DFT results

[HSE06] Sc4PdZnGa2 (R-3m), (11-20) surface, 7.0 Å film: calculated band gap = 0.00 eV
[LDA] YIn7 (Fm-3m, No. 225): density of states within about 0.4 eV of the Fermi level = 0.489 states/eV per atom
[BEEF-vdW] SnGe8C (Cm, No. 8), neutral interstitial Ge, 30 atoms per supercell, pure elements as reference (remark: doubtful: it includes the strain energy of another functional's geometry): formation energy = -0.06 eV
[r2SCAN+SOC] Y4AsTe3 (I4/mmm), (100) surface, 12.0 Å film (remark: doubtful: it includes the strain energy of another functional's geometry): surface energy = 0.44 J/m²